formula & symmetry & case & functional & largest shift of a host atom [Å] \\
\hline
KInS2 & R-3m & neutral interstitial O atom, 28 atoms per supercell & DFT (r2SCAN) & 0.237 \\